Q: What does harmonic transition-state theory on rev-vdW-DF2 give for the reaction Ru(CH2CHCHCH2)(PhEt)* + O* → Ru(CH2CHCHCH2)* + cyclo[C(CH2CH3)(O)CHCHCHCHCH]* on Ru(0001) (PhEt: ethylbenzene) (remark: this method missed its lab check on barriers; the saddle is only one stage's, and another may be higher; a lower path, on which other bonds change too, may exist; the barrier may be far too high, as the path may not begin at the reactant's lowest pose; the path may not begin at the reactant's pose; DFT didn't follow the whole path)?
A: The lg(k_rev/s⁻¹) at 300 °C, site-normalised, unit coverages is 0.0.

Task: estimate the r2SCAN result for a pair made of Al replacing Si and F in an interstitial position in alpha-quartz silica [P3_221] (charge -1, C1 symmetry, atom: the defect's Al, with 4 O as neighbours).
Answer: largest eigenvalue of the on-site force-constant matrix (all other atoms held fixed) 37.6 eV/Å², second-largest eigenvalue of the single-atom Hessian (all other atoms frozen) 32.9 eV/Å² and on-site force constant along the softest direction (all other atoms fixed) 19.8 eV/Å²

Q: What does PBEsol give for the band of the O-H stretch of hydrogen-bonded OH bonded to two Zn (the higher in wavenumber of 2 such; one mode per cell) at the reacting site after the step O-MoO2Cl* + H2O → O-MoO2(OH)* + HCl (earlier: MoO2Cl2 binds at O-H and loses Cl as HCl) on amorphous InGaZnO4 surface carrying 6.9 × 10¹⁴ OH/cm² (1.2 nm² cell) (remark: one small patch, and a learned potential made the glass; the product may have lower forms)?
A: The average bond length for the stretching mode is 0.979 angstrom.

Q: What does r2SCAN give for an O atom (bonded to 1 In and 2 Ga; 3.36 Å from the defect) at an O vacancy with two H 4.2 and 7.2 Å away (charge +2; as one H on metal and a hydroxyl; the missing O was bonded to 3 Ga; the metals nearest to the vacant site are Ga at 1.9 Å, Ga at 2.2 Å, Ga at 2.3 Å, Ga at 3.0 Å and Ga at 3.0 Å) in amorphous In-Ga-O with In:Ga = 1:5 (remark: such values missed their lab check; a learned potential made the glass)?
A: The ¹⁷O NMR quadrupolar coupling parameter C_Q is 5.07 MHz and the electric field gradient asymmetry parameter is 0.31.

Q: What does r2SCAN give for cubic BN (F-43m) with Zn at 3.12% of the B positions and a dopant density of 2.7 × 10²¹ /cm³ (periodic dopants in charge state q = 0, undoped lattice parameters from r2SCAN, w/o SOC) (remark: not checked against measurements; its carriers are neither clearly free nor bound; the valence band edge is ill-defined)?
A: The theoretical minority-spin in-gap impurity band centroid above the valence band edge is 0.29 eV, the theoretical lower edge of the minority-spin impurity band in the gap relative to the VBM is 0.16 eV, the theoretical in-gap impurity band (IB) upper edge for minority spin (VBM = 0) is 0.50 eV, the band filling of the minority-spin impurity states in the gap is 53 %, the in-gap IB weight on Zn (minority spin, ↓) is 18 % and the contribution of the atoms neighboring Zn to the minority-spin in-gap impurity band is 38 %.

Task: estimate the r2SCAN result for bulk InSb (F-43m) in which 1.56% of the indium sites are occupied by cadmium (impurity density 2.3×10²⁰ cm⁻³) (periodic array of neutral dopants, at the undoped r2SCAN+rVV10 lattice) (remark: not checked against measurements).
Answer: mean stress-free linear lattice strain -0.031 %, Δa/a per unit doping concentration -1.37 Å^3 and theoretical ΔE_g from dopant-induced strain only 0.006 eV

Task: estimate the DD-PBE0 on HSE06 geometries result for a pair made of C replacing Al and an Al monovacancy in corundum (aluminum oxide) (charge +1, spin 3/2, about C1 symmetry, nucleus: C with 3 O at 1.28 to 1.29 Å, part of the defect, 6.88 Å from the atom with the most spin) (remark: a state with opposed spins is lower; the ground state is unsure).
Answer: ¹³C Fermi contact term a 0.03 MHz, b(¹³C) (where A∥ = a + 2b) 0.30 MHz and Voronoi atomic spin population ρ 0.000 electrons

Q: What does PBEsol on HSE06 geometries give for a pair made of substitutional Mg and substitutional Sn in carbon [Fd-3m] (charge +2, spin 1, about C3v symmetry, nucleus: C with 4 C at 1.51 to 1.56 Å, 1.51 Å from the atom with the most spin, mean of 6 alike) (remark: probably depends on the cell's size)?
A: The ¹³C Fermi contact term a is -2.41 MHz, the b(¹³C) (where A∥ = a + 2b) is 1.06 MHz and the Voronoi atomic spin population ρ is 0.014 electrons.